According to ωB97X-D3(BJ), gaseous CdH⁻ (singlet, anion of: cadmium monohydride) has a Hirshfeld charge on the Cd atom of -0.60 e and a Hirshfeld charge on the H atom of -0.40 e.

According to ωB97X-D3(BJ), gaseous CdF2⁺ (doublet, cation of: cadmium difluoride) has a Hirshfeld charge on the Cd atom of 1.08 e, a least positive Hirshfeld charge on one F atom of -0.28 e, a most positive Hirshfeld charge on one F atom of 0.20 e, a Hirshfeld spin population on the Cd atom of 0.01, a lowest Hirshfeld spin population on one F atom of 0.00 and a highest Hirshfeld spin population on one F atom of 0.99.

According to ωB97X-D3(BJ), gaseous CdH⁺ (singlet, cation of: cadmium monohydride) has a Hirshfeld charge on the Cd atom of 0.97 e and a Hirshfeld charge on the H atom of 0.03 e.

According to ωB97X-D3(BJ), gaseous CdF⁻ (singlet, anion of: cadmium monofluoride) has a Hirshfeld charge on the Cd atom of -0.39 e and a Hirshfeld charge on the F atom of -0.61 e.

At the ωB97X-D3(BJ) level, gaseous CdCl2 (name: cadmium dichloride) shows a Hirshfeld charge on the Cd atom of 0.63 e and a Hirshfeld charge on each Cl atom of -0.31 e.

At the ωB97X-D3(BJ) level, gaseous CdH (name: cadmium monohydride) shows a Hirshfeld charge on the Cd atom of 0.16 e, a Hirshfeld charge on the H atom of -0.16 e, a Hirshfeld spin population on the Cd atom of 0.76 and a Hirshfeld spin population on the H atom of 0.24.